Simulation summary

AlB2-type NbB2 (P6/mmm), (10-11) surface by r2SCAN -> specific surface energy 1.81 J m-2
triclinic Cl$_6$TaTe$_2$ (P-1), (001)-oriented surface by r2SCAN+rVV10 -> VBM depth below vacuum 7.35 eV